Calculated properties

Task: estimate the r2SCAN result for a Ga atom (bonded to 5 O; 3.85 Å from the defect) at interstitial H (charge +1; as a hydroxyl; nearest metals Ga at 2.4 Å, In at 2.7 Å, Ga at 2.8 Å, Zn at 2.9 Å and In at 3.5 Å) in InGaZnO4 in a low-density amorphous state at 5.53 g/cm³ (remark: not checked against measurements; a learned potential made the glass; without the cell's charged background, about 0.2 eV higher per unit of positive charge; with the core hole its sign may differ).
Answer: initial-state Ga 1s core-level shift (CLS) from the mean Ga binding energy in the defect-free film -0.59 eV and initial-state Ga 1s core-level binding energy shift relative to the same atom in the defect-free structure -0.43 eV